{"compound": "W2Fe3P", "space_group": "P63/mmc", "method": "DFT-LDA", "remark": "doubtful: it includes the strain energy of another functional's geometry", "formation enthalpy [eV/atom]": -0.36}
{"compound": "CsRbK4Cl6", "space_group": "C2/m", "method": "PET-OMat-S (machine-learned potential)", "formation enthalpy [eV/atom]": -2.09}
{"compound": "V2ReS4Se2", "space_group": "P3m1", "method": "SevenNet-0 (machine-learned potential)", "remark": "doubtful: it includes the strain energy of another functional's geometry", "formation enthalpy [eV/atom]": -0.59}
{"compound": "Sr4Sn3O10", "space_group": "I4/mmm", "method": "DFT (PBEsol)", "formation enthalpy [eV/atom]": -2.39}
{"compound": "In5Br4I", "space_group": "C2/m", "method": "HSE06 hybrid DFT", "remark": "doubtful: it includes the strain energy of another functional's geometry", "formation enthalpy [eV/atom]": -0.70}
{"compound": "Cd2LaInSi", "space_group": "I4mm", "method": "r2SCAN meta-GGA", "formation enthalpy [eV/atom]": -0.36}
{"compound": "Mn6PdPt3Ni4", "space_group": "P1", "method": "HSE06 hybrid DFT", "remark": "not the ground state; doubtful: it includes the strain energy of another functional's geometry", "formation enthalpy [eV/atom]": -0.42}
{"compound": "CaLaAg", "space_group": "I4mm", "method": "RPA@r²SCAN", "remark": "doubtful: it includes the strain energy of another functional's geometry", "formation enthalpy [eV/atom]": -0.09}
{"compound": "SrLiP", "space_group": "P63/mmc", "method": "RPA@r²SCAN", "remark": "doubtful: it includes the strain energy of another functional's geometry", "formation enthalpy [eV/atom]": -1.15}
{"compound": "BaPb5ZrO8", "space_group": "Immm", "method": "r2SCAN meta-GGA", "formation enthalpy [eV/atom]": -1.83}
{"compound": "NbMn8Fe3", "space_group": "P3m1", "method": "r2SCAN meta-GGA", "remark": "doubtful: it relaxed to a cell whose proportions differ from the given one's by over 8%", "formation enthalpy [eV/atom]": 0.19}
{"compound": "LiNaTa2Se6", "space_group": "Amm2", "method": "r2SCAN meta-GGA", "formation enthalpy [eV/atom]": -0.85}